ωB97M-V//ωB97X-D3(BJ) predicts that gaseous Nb(O)H (name: hydridooxoniobium) has a Nb 4d character of the orbital vacated on vertical ionization of 52 %, a Nb 5s character of the orbital vacated on vertical ionization of 38 %, a portion of the vertically ionised orbital falling outside the shells occupied in the free atoms of 6 % and an rms radius of the hole orbital for vertical ionization of 1.6 Å.

ωB97M-V//ωB97X-D3(BJ) gives gaseous Nb(NMe2)2 (name: bis(dimethylamido)niobium) a Nb 4d character of the orbital vacated on vertical ionization of 78 %, a N 2p character of the orbital vacated on vertical ionization of 8 %, a Nb 5s character of the orbital vacated on vertical ionization of 7 %, a portion of the vertically ionised orbital falling outside the shells occupied in the free atoms of 4 % and an rms radius of the hole orbital for vertical ionization of 1.6 Å.

ωB97M-V//ωB97X-D3(BJ) gives gaseous Nb(SiH3)Cl4 (name: tetrachloro(silyl)niobium) a Nb 4d character of the orbital vacated on vertical ionization of 31 %, a Si 3p character of the orbital vacated on vertical ionization of 27 %, a Cl 3p character of the orbital vacated on vertical ionization of 27 %, a H 1s character of the orbital vacated on vertical ionization of 6 %, a portion of the vertically ionised orbital falling outside the shells occupied in the free atoms of 4 % and an rms radius of the hole orbital for vertical ionization of 2.0 Å.

ωB97M-V//ωB97X-D3(BJ) predicts that gaseous NbOCl (name: chlorooxoniobium) has a Nb 4d character of the orbital vacated on vertical ionization of 84 %, a Cl 3p character of the orbital vacated on vertical ionization of 9 %, a portion of the vertically ionised orbital falling outside the shells occupied in the free atoms of 6 % and an rms radius of the hole orbital for vertical ionization of 1.4 Å.